carbon-doped oxide (SiCOH) with two CH3 for every three Si (amorphous Si₂₇C₁₈O₄₅H₅₄ model), reaction Si-CH3 + HF → Si-F + CH4 of one molecule with one Si-CH3 bond, a single 1.83 Å bond, picked for its low TS energy, between the attacked Si (bound to 3 O, 1 C) and the leaving C (bound to 3 H, 1 Si, angles to the bond 109°, 110°, 113°)
functional: r²SCAN+rVV10
remark: this method missed its lab check on reaction energies; the glass is a bond-switching model
Gibbs free energy of reaction at 25 °C with the byproduct released to the gas phase and each gas at 1 bar: -1.54 eV
Gibbs free energy of reaction at 400 °C with the byproduct released to the gas phase and each gas at 1 bar: -1.50 eV
Gibbs free energy of reaction at 900 °C with the byproduct released to the gas phase and each gas at 1 bar: -1.42 eV

hydrogenated amorphous silicon carbonitride (SiCN:H) with 39% H (modelled as Si36N22C28H54), reaction Si-H + NH3 → Si-NH2 + H2 of one molecule with one Si-H bond, at one 1.5 Å bond picked for a low transition state, with the attacked Si bonded to 2 H, 1 N and 1 C, and the leaving H to 1 Si
functional: r²SCAN+rVV10
remark: this method missed its lab check on reaction energies; the glass is a bond-switching model
Gibbs free energy of reaction at 25 °C with the byproduct released to the gas phase and each gas at 1 bar: -0.55 eV
Gibbs free energy of reaction at 400 °C with the byproduct released to the gas phase and each gas at 1 bar: -0.44 eV
Gibbs free energy of reaction at 900 °C with the byproduct released to the gas phase and each gas at 1 bar: -0.35 eV

phosphosilicate glass with one P to eight Si (modelled as Si32P4O74), reaction P-O + H2 → P-H + H-O of one molecule with one P-O bond, at one 1.58 Å bond picked for a low transition state, with the attacked P bonded to 4 O, and the leaving O to 1 P and 1 Si at an angle of 143° to the bond
functional: r²SCAN+rVV10
remark: this method missed its lab check on reaction energies; the glass is a bond-switching model
ΔG_rxn (25 °C, each gas at 1 bar): 0.58 eV
ΔG_rxn (400 °C, each gas at 1 bar): 1.06 eV
ΔG_rxn (900 °C, each gas at 1 bar): 1.71 eV

hydrogenated amorphous SiC with 42 atomic percent hydrogen (simulated as Si₄₀C₄₄H₆₀), reaction Si-C + H2 → Si-H + H-C of one molecule with one Si-C bond, at one 1.97 Å bond picked for a low transition state, with the attacked Si bonded to 3 C and 1 Si, and the leaving C to 2 H and 2 Si at angles of 103°, 110° and 130° to the bond
functional: r²SCAN+rVV10
remark: this method missed its lab check on reaction energies; the glass is a bond-switching model
ΔG_rxn (25 °C, each gas at 1 bar): 0.27 eV
ΔG_rxn (400 °C, each gas at 1 bar): 0.77 eV
ΔG_rxn (900 °C, each gas at 1 bar): 1.43 eV

organosilicate glass (SiCOH) with CH3/Si = 1/3 (Si₃₀C₁₀O₅₅H₃₀ model), reaction Si-O + NH3 → Si-NH2 + H-O of one molecule with one Si-O bond, attack at the Si of one SiO4 unit, 1.6 Å bond taken as typical, leaving O shared by 2 Si with a bridging angle of 153°
functional: r²SCAN+rVV10
remark: this method missed its lab check on reaction energies; the glass is a bond-switching model
ΔG_rxn (25 °C, each gas at 1 bar): 1.56 eV
ΔG_rxn (400 °C, each gas at 1 bar): 2.21 eV
ΔG_rxn (900 °C, each gas at 1 bar): 3.02 eV

amorphous HfAl2O5, reaction Al-O + H2O → Al-OH + H-O of one molecule with one Al-O bond, at one 1.71 Å bond picked for a low transition state, with the attacked Al bonded to 4 O, and the leaving O to 2 Al and 1 Hf at angles of 123° and 128° to the bond
functional: r²SCAN+rVV10
remark: this method missed its lab check on reaction energies; a learned potential made the glass; other bonds change too; the search is unsure in glasses with a metal; the attacked bond doesn't fully break
ΔG_rxn (25 °C, each gas at 1 bar): 0.55 eV
ΔG_rxn (400 °C, each gas at 1 bar): 1.19 eV
ΔG_rxn (900 °C, each gas at 1 bar): 2.02 eV

Si₃₂C₁₆O₄₈H₃₂ model of organosilicate glass (SiCOH) in which one bridge in four is CH₂, reaction Si-C + NH3 → Si-NH2 + H-C of one molecule with one Si-C bond, one bond selected for low E_product, r = 1.84 Å, θ(Si–C–X) = 106°/111°/117°, nearest neighbors of attacked Si: 3 O and 1 C, of leaving C: 2 H and 2 Si
functional: r²SCAN+rVV10
remark: this method missed its lab check on reaction energies; the glass is a bond-switching model
ΔG_rxn (25 °C, each gas at 1 bar): -0.17 eV
ΔG_rxn (400 °C, each gas at 1 bar): 0.37 eV
ΔG_rxn (900 °C, each gas at 1 bar): 1.04 eV

amorphous Si₅₂N₅₆H₁₆ (a model of Si-rich SiN:H at 13 at.% H concentration), reaction Si-Si + H2O → Si-OH + H-Si of one molecule with one Si-Si bond, attack at Si bearing 2 N and 2 Si, leaving Si bearing 1 N and 3 Si at 109°, 112° and 126° to the reacting bond, one 2.6 Å bond chosen for low transition-state energy
functional: r²SCAN+rVV10
remark: this method missed its lab check on reaction energies; the glass is a bond-switching model
ΔG_rxn (25 °C, each gas at 1 bar): -0.67 eV
ΔG_rxn (400 °C, each gas at 1 bar): -0.03 eV
ΔG_rxn (900 °C, each gas at 1 bar): 0.78 eV

borophosphosilicate glass (BPSG) with 3 B and 2 P atoms per 14 Si atoms (Si₂₈B₆P₄O₇₅ cell), reaction B-O + H2 → B-H + H-O of one molecule with one B-O bond, at a single typical bond 1.35 Å long, where the attacked boron has 3 B–O bonds and the leaving oxygen has 1 O–B and 1 O–Si bonds 149° apart
functional: r²SCAN+rVV10
remark: this method missed its lab check on reaction energies; the glass is a bond-switching model; the attacked bond doesn't fully break
ΔG_rxn (25 °C, each gas at 1 bar): 1.29 eV
ΔG_rxn (400 °C, each gas at 1 bar): 1.81 eV
ΔG_rxn (900 °C, each gas at 1 bar): 2.50 eV

amorphous phase of Si₃N₄, reaction Si-N + H2 → Si-H + H-N of one molecule with one Si-N bond, for cleavage of one 1.66 Å bond chosen for its low transition- and final-state energies, with attack on Si bound to 4 N and the leaving N bridging 2 Si at 113°
functional: r²SCAN+rVV10
remark: this method missed its lab check on reaction energies; a learned potential made the glass; the attacked bond doesn't fully break
ΔG_rxn (25 °C, each gas at 1 bar): 0.19 eV
ΔG_rxn (400 °C, each gas at 1 bar): 0.68 eV
ΔG_rxn (900 °C, each gas at 1 bar): 1.34 eV

hydrogenated amorphous silicon nitride (SiN:H) with 20% H (modelled as Si44N62H26), reaction Si-H + H2O → Si-OH + H2 of one molecule with one Si-H bond, at one 1.48 Å bond picked as typical, with the attacked Si bonded to H at 1.48, N at 1.73, N at 1.74 and N at 1.81 Å, and the leaving H to 1 Si
functional: r²SCAN+rVV10
remark: this method missed its lab check on reaction energies; the glass is a bond-switching model
Gibbs free energy of reaction at 25 °C with the byproduct released to the gas phase and each gas at 1 bar: -1.09 eV
Gibbs free energy of reaction at 400 °C with the byproduct released to the gas phase and each gas at 1 bar: -0.96 eV
Gibbs free energy of reaction at 900 °C with the byproduct released to the gas phase and each gas at 1 bar: -0.84 eV

amorphous SiBCN containing 8 atomic percent hydrogen (modeled as Si₂₈B₂₄N₅₄C₈H₁₀), reaction B-N + H2O → B-OH + H-N of one molecule with one B-N bond, cleaving one typical 1.51 Å bond, attacked B center with 2 N and 1 C ligands, leaving N linked to 1 B and 2 Si, angles to the bond at the leaving atom 124° and 140°
functional: r²SCAN+rVV10
remark: this method missed its lab check on reaction energies; the glass is a bond-switching model; this glass's gap and easiest reactions may be those of defects
ΔG_rxn (25 °C, each gas at 1 bar): 0.01 eV
ΔG_rxn (400 °C, each gas at 1 bar): 0.64 eV
ΔG_rxn (900 °C, each gas at 1 bar): 1.43 eV

amorphous phase of Nb₂O₅, reaction Nb-O + H2O → Nb-OH + H-O of one molecule with one Nb-O bond, attack at the Nb of one NbO7 unit, 2.05 Å bond taken as typical, leaving O shared by 2 Nb with a bridging angle of 110°
functional: r²SCAN+rVV10
remark: this method missed its lab check on reaction energies; a learned potential made the glass; other bonds change too; the search is unsure in glasses with a metal; the attacked bond doesn't fully break
ΔG_rxn (25 °C, each gas at 1 bar): 0.16 eV
ΔG_rxn (400 °C, each gas at 1 bar): 0.80 eV
ΔG_rxn (900 °C, each gas at 1 bar): 1.61 eV

SiO₂ (amorphous, Si:OH = 6:1, model formula Si₃₆O₇₅H₆), reaction Si-OH + H2 → Si-H + H2O of one molecule with one Si-OH bond, at a representative 1.62 Å Si–O bond, with the attacked Si coordinated by 4 O, and the leaving O by 1 H and 1 Si at 124° to that bond
functional: r²SCAN+rVV10
remark: this method missed its lab check on reaction energies; the glass is a bond-switching model
Gibbs free energy of reaction at 25 °C with the byproduct released to the gas phase and each gas at 1 bar: 1.23 eV
Gibbs free energy of reaction at 400 °C with the byproduct released to the gas phase and each gas at 1 bar: 1.12 eV
Gibbs free energy of reaction at 900 °C with the byproduct released to the gas phase and each gas at 1 bar: 1.03 eV

amorphous phase of SrTiO₃, reaction Ti-O + H2O → Ti-OH + H-O of one molecule with one Ti-O bond, for cleavage of one typical 1.78 Å bond between the Ti under attack (bound to 4 O) and the departing O (bound to 1 Ti and 3 Sr, at 99°, 108° and 133° to that bond)
functional: r²SCAN+rVV10
remark: this method missed its lab check on reaction energies; a learned potential made the glass; other bonds change too; the search is unsure in glasses with a metal; the attacked bond doesn't fully break
ΔG_rxn (25 °C, each gas at 1 bar): 0.37 eV
ΔG_rxn (400 °C, each gas at 1 bar): 1.01 eV
ΔG_rxn (900 °C, each gas at 1 bar): 1.82 eV

amorphous SiOCN containing 11 atomic percent hydrogen (modeled as Si₄₀O₄₀N₁₈C₁₀H₁₄), reaction Si-O + HF → Si-F + H-O of one molecule with one Si-O bond, scission of a representative 1.62 Å bond, with 3 O and 1 N around the attacked silicon and 2 Si subtending 120° at the leaving oxygen
functional: r²SCAN+rVV10
remark: this method missed its lab check on reaction energies; the glass is a bond-switching model; the attacked bond doesn't fully break
ΔG_rxn (25 °C, each gas at 1 bar): 1.04 eV
ΔG_rxn (400 °C, each gas at 1 bar): 1.62 eV
ΔG_rxn (900 °C, each gas at 1 bar): 2.36 eV

amorphous phase of Si₂N₂O, reaction Si-N + H2O → Si-OH + H-N of one molecule with one Si-N bond, for one representative 1.75 Å Si–N bond, attacked Si coordinated by 4 N, leaving N by 3 Si, at 90° and 151° to the breaking bond
functional: r²SCAN+rVV10
remark: this method missed its lab check on reaction energies; a learned potential made the glass
ΔG_rxn (25 °C, each gas at 1 bar): 1.39 eV
ΔG_rxn (400 °C, each gas at 1 bar): 2.04 eV
ΔG_rxn (900 °C, each gas at 1 bar): 2.87 eV

amorphous phase of Y₂O₃, reaction Y-O + HF → Y-F + H-O of one molecule with one Y-O bond, reaction at one typical 2.19 Å bond, where the attacked Y has 6 O ligands and the departing O binds 4 Y at 107°, 110° and 133° to that bond
functional: r²SCAN+rVV10
remark: this method missed its lab check on reaction energies; a learned potential made the glass; other bonds change too; the search is unsure in glasses with a metal; the molecule falls apart with no barrier; the attacked bond doesn't fully break
ΔG_rxn (25 °C, each gas at 1 bar): -0.84 eV
ΔG_rxn (400 °C, each gas at 1 bar): -0.26 eV
ΔG_rxn (900 °C, each gas at 1 bar): 0.50 eV

amorphous hydrogenated silicon carbonitride (a-SiCN:H) containing 21 at.% hydrogen (Si₄₆N₃₂C₂₆H₂₈ model), reaction Si-H + HF → Si-F + H2 of one molecule with one Si-H bond, scissile bond 1.49 Å, one site picked for a low-lying TS, Si reaction center bound to 1 H, 1 N and 2 C, departing H bound to 1 Si
functional: r²SCAN+rVV10
remark: this method missed its lab check on reaction energies; the glass is a bond-switching model; other bonds change too; this glass's gap and easiest reactions may be those of defects
Gibbs free energy of reaction at 25 °C with the byproduct released to the gas phase and each gas at 1 bar: -1.68 eV
Gibbs free energy of reaction at 400 °C with the byproduct released to the gas phase and each gas at 1 bar: -1.60 eV
Gibbs free energy of reaction at 900 °C with the byproduct released to the gas phase and each gas at 1 bar: -1.53 eV

amorphous AlN, reaction Al-N + H2 → Al-H + H-N of one molecule with one Al-N bond, at one 2.09 Å bond picked for a low transition state, with the attacked Al bonded to 4 N, and the leaving N to 4 Al at angles of 107°, 107° and 130° to the bond
functional: r²SCAN+rVV10
remark: this method missed its lab check on reaction energies; a learned potential made the glass; other bonds change too; the search is unsure in glasses with a metal; the molecule falls apart with no barrier
ΔG_rxn (25 °C, each gas at 1 bar): 0.57 eV
ΔG_rxn (400 °C, each gas at 1 bar): 1.09 eV
ΔG_rxn (900 °C, each gas at 1 bar): 1.79 eV

hydrogenated amorphous silicon, with 10% H (modelled as H12Si108), reaction Si-Si + HF → Si-F + H-Si of one molecule with one Si-Si bond, at one 2.36 Å bond picked as typical, with the attacked Si bonded to 4 Si, and the leaving Si to 4 Si at angles of 88°, 102° and 111° to the bond
functional: r²SCAN+rVV10
remark: this method missed its lab check on reaction energies; a learned potential made the glass; other bonds change too; some cells of the glass have a lower form
ΔG_rxn (25 °C, each gas at 1 bar): 0.52 eV
ΔG_rxn (400 °C, each gas at 1 bar): 1.09 eV
ΔG_rxn (900 °C, each gas at 1 bar): 1.81 eV

amorphous Na2Si2O5, reaction Si-O + H2O → Si-OH + H-O of one molecule with one Si-O bond, at one 1.63 Å bond picked as typical, with the attacked Si bonded to 4 O, and the leaving O to 2 Si and 1 Na at angles of 117° and 122° to the bond
functional: r²SCAN+rVV10
remark: this method missed its lab check on reaction energies; a learned potential made the glass; other bonds change too; the search is unsure in glasses with a metal
ΔG_rxn (25 °C, each gas at 1 bar): 0.44 eV
ΔG_rxn (400 °C, each gas at 1 bar): 1.06 eV
ΔG_rxn (900 °C, each gas at 1 bar): 1.85 eV

amorphous phase of InGaZnO₄, reaction Ga-O + HF → Ga-F + H-O of one molecule with one Ga-O bond, attack on Ga with 5 O ligands, at one bond of length 2 Å selected for a low TS, leaving O attached to 2 Ga and 2 In at 93°, 100° and 121° relative to the bond
functional: r²SCAN+rVV10
remark: this method missed its lab check on reaction energies; a learned potential made the glass; other bonds change too; the search is unsure in glasses with a metal; the molecule splits at another bond first; the attacked bond doesn't fully break
ΔG_rxn (25 °C, each gas at 1 bar): -0.59 eV
ΔG_rxn (400 °C, each gas at 1 bar): -0.03 eV
ΔG_rxn (900 °C, each gas at 1 bar): 0.69 eV

amorphous phase of HfSiO₄, reaction Hf-O + H2 → Hf-H + H-O of one molecule with one Hf-O bond, for cleavage of one 1.94 Å bond chosen for its low transition- and final-state energies, with attack on Hf bound to 7 O and the leaving O bridging 2 Hf at 122°
functional: r²SCAN+rVV10
remark: this method missed its lab check on reaction energies; a learned potential made the glass; other bonds change too; the search is unsure in glasses with a metal; the attacked bond doesn't fully break
ΔG_rxn (25 °C, each gas at 1 bar): 0.72 eV
ΔG_rxn (400 °C, each gas at 1 bar): 1.21 eV
ΔG_rxn (900 °C, each gas at 1 bar): 1.87 eV

Si₂₂C₂₂O₃₃H₆₆ model of organosilicate glass (SiCOH) with a methyl-to-silicon ratio of 1, reaction Si-CH3 + H2O → Si-OH + CH4 of one molecule with one Si-CH3 bond, a single 1.84 Å bond, picked for its low TS energy, between the attacked Si (bound to 3 O, 1 C) and the leaving C (bound to 3 H, 1 Si, angles to the bond 111°, 111°, 112°)
functional: r²SCAN+rVV10
remark: this method missed its lab check on reaction energies; the glass is a bond-switching model
Gibbs free energy of reaction at 25 °C with the byproduct released to the gas phase and each gas at 1 bar: -1.22 eV
Gibbs free energy of reaction at 400 °C with the byproduct released to the gas phase and each gas at 1 bar: -1.15 eV
Gibbs free energy of reaction at 900 °C with the byproduct released to the gas phase and each gas at 1 bar: -1.04 eV

a-SiOₓ (x = 1.75, Si₄₀O₇₀ model), reaction Si-O + H2O → Si-OH + H-O of one molecule with one Si-O bond, single reaction site picked for a low TS: breaking bond 1.63 Å, first shell of attacked Si 4 O, first shell of leaving O 2 Si, angle at leaving atom 137°
functional: r²SCAN+rVV10
remark: this method missed its lab check on reaction energies; the glass is a bond-switching model
ΔG_rxn (25 °C, each gas at 1 bar): 0.14 eV
ΔG_rxn (400 °C, each gas at 1 bar): 0.72 eV
ΔG_rxn (900 °C, each gas at 1 bar): 1.44 eV

amorphous La2Si2O7, reaction Si-O + H2O → Si-OH + H-O of one molecule with one Si-O bond, at one 1.62 Å bond picked for a low product, with the attacked Si bonded to 4 O, and the leaving O to 1 Si and 2 La at angles of 100° and 145° to the bond
functional: r²SCAN+rVV10
remark: this method missed its lab check on reaction energies; a learned potential made the glass; other bonds change too; the search is unsure in glasses with a metal
ΔG_rxn (25 °C, each gas at 1 bar): -0.83 eV
ΔG_rxn (400 °C, each gas at 1 bar): -0.19 eV
ΔG_rxn (900 °C, each gas at 1 bar): 0.62 eV

amorphous SiOC (9 at.% C, no H, modeled as Si₄₂C₁₀O₆₄), reaction Si-O + H2 → Si-H + H-O of one molecule with one Si-O bond, site selected for a low-energy activated complex, Si–O distance 1.7 Å, first shell of 3 O and 1 C for the attacked Si and 2 Si for the leaving O, Si–O–Si = 125°
functional: r²SCAN+rVV10
remark: this method missed its lab check on reaction energies; the glass is a bond-switching model
ΔG_rxn (25 °C, each gas at 1 bar): 0.18 eV
ΔG_rxn (400 °C, each gas at 1 bar): 0.66 eV
ΔG_rxn (900 °C, each gas at 1 bar): 1.30 eV

amorphous phase of Hf₂Si₂O₅N₂, reaction Hf-O + HF → Hf-F + H-O of one molecule with one Hf-O bond, one reaction site chosen for its low-lying saddle point, scissile bond 2.04 Å, target Hf with a first shell of 2 N and 3 O, leaving O shared by 3 Hf at 100° and 143° to the scissile bond
functional: r²SCAN+rVV10
remark: this method missed its lab check on reaction energies; a learned potential made the glass; the search is unsure in glasses with a metal; the attacked bond doesn't fully break
ΔG_rxn (25 °C, each gas at 1 bar): -0.64 eV
ΔG_rxn (400 °C, each gas at 1 bar): -0.11 eV
ΔG_rxn (900 °C, each gas at 1 bar): 0.55 eV

borosilicate glass with an atomic ratio B:Si = 4:15 (modeled as Si₃₀B₈O₇₂), reaction B-O + HF → B-F + H-O of one molecule with one B-O bond, attack on B bonded to 3 O, cleaving one 1.38 Å bond to O that bridges 2 B at 130°, site chosen for low product energy
functional: r²SCAN+rVV10
remark: this method missed its lab check on reaction energies; the glass is a bond-switching model
ΔG_rxn (25 °C, each gas at 1 bar): -0.54 eV
ΔG_rxn (400 °C, each gas at 1 bar): 0.00 eV
ΔG_rxn (900 °C, each gas at 1 bar): 0.68 eV

amorphous phase of In₂O₃, reaction In-O + HF → In-F + H-O of one molecule with one In-O bond, for cleavage of one 2.05 Å bond chosen for its low final-state energy, with attack on In bound to 5 O and the leaving O bridging 3 In at 100° and 141° to the cleaved bond
functional: r²SCAN+rVV10
remark: this method missed its lab check on reaction energies; a learned potential made the glass; other bonds change too; the search is unsure in glasses with a metal; the molecule falls apart with no barrier; the attacked bond doesn't fully break
ΔG_rxn (25 °C, each gas at 1 bar): -0.94 eV
ΔG_rxn (400 °C, each gas at 1 bar): -0.33 eV
ΔG_rxn (900 °C, each gas at 1 bar): 0.45 eV

amorphous phase of HfO₂, reaction Hf-O + HF → Hf-F + H-O of one molecule with one Hf-O bond, for cleavage of one 1.92 Å bond chosen for its low transition- and final-state energies, with attack on Hf bound to 7 O and the leaving O bridging 2 Hf at 113°
functional: r²SCAN+rVV10
remark: this method missed its lab check on reaction energies; a learned potential made the glass; other bonds change too; the search is unsure in glasses with a metal; the molecule falls apart with no barrier; the attacked bond doesn't fully break
ΔG_rxn (25 °C, each gas at 1 bar): -1.21 eV
ΔG_rxn (400 °C, each gas at 1 bar): -0.64 eV
ΔG_rxn (900 °C, each gas at 1 bar): 0.10 eV